Computed values

Within r2SCAN meta-GGA, Na7Ir8O24 (space group R3, No. 146) (remark: the magnetic order is undecided) is found to have a magnetic moment per atom of 0.03 Bohr magnetons per atom.

Zr3C2Sb (space group P6_3/mmc, No. 194) was studied in r2SCAN meta-GGA, where its volumetric mass density equals 7.11 g/cm3, its formation energy with respect to competing phases equals -13 meV per atom, its E_coh equals 6.75 eV/atom and its density of states at the Fermi level equals 0.36 per eV per atom.

Hf4TiN4 (space group I4/m, No. 87) was studied in r2SCAN meta-GGA, where its volumetric mass density equals 12.12 g/cm3, its formation energy with respect to competing phases equals 53 meV per atom, its E_coh equals 7.19 eV/atom and its density of states at the Fermi level equals 0.36 per eV per atom.

Within r²SCAN+rVV10, La9C48O8 (space group R-3m, No. 166) is found to have an average volume per atom of 12.0 Å³/atom.

WFeAl2Si2 (space group F222, No. 22) was studied in HSE06 hybrid DFT, where its computed band gap E_g equals 1.40 eV.

Within r2SCAN meta-GGA, CoIr2Pd (space group R3m, No. 160) is found to have a magnetic moment per atom of 0.00 Bohr magnetons per atom.

Within r2SCAN meta-GGA, LiCuAl2S4 (space group Pc) is found to have an interband spacing to the next-higher band at the electron band edge of 0.69 eV, a minimum energy spacing between the highest and second-highest valence bands near the band edge of 0.00 eV, an effective hole mass m_h* along the direction of smallest mass of 3.03 m_e, a m_h* along the heaviest direction of 12.18 m_e, a magnitude of the exchange splitting of the valence band edge of 0.00 eV and a vertical energy spacing from the valence band edge to the next band below of 0.17 eV.

Mn3Si2O(PO4)6 (space group R-3c, No. 167) was studied in r²SCAN+U, where its incompressibility equals 78 GPa.

Within r2SCAN meta-GGA, HfTa2C3 (space group Pmmn, No. 59) is found to have a G of 222 GPa and a Young's modulus E of 537 GPa.

Within r2SCAN meta-GGA, Rb3Ni2Se4 (space group C2, No. 5) (remark: the magnetic order is undecided) is found to have a maximum on-site magnetic moment of 0.40 μ_B, a spontaneous magnetization of 0.04 T, a modulus of the electron spin polarization P(E_F) of 100 % and an energy of the lowest non-ferromagnetic order relative to the ferromagnetic state of 0.0 meV per magnetic atom.

Within r2SCAN meta-GGA, Co4Ni5Ga (space group Cmmm, No. 65) is found to have a ΔE_f of -0.10 eV/atom.

Within r²SCAN+U+rVV10, MnCrTiO7 (space group P-3, No. 147) (remark: the magnetic order is undecided) is found to have a maximum on-site magnetic moment of 2.58 μ_B, a spontaneous magnetization of 0.31 T and an energy of the lowest non-ferromagnetic order relative to the ferromagnetic state of 0.0 meV per magnetic atom.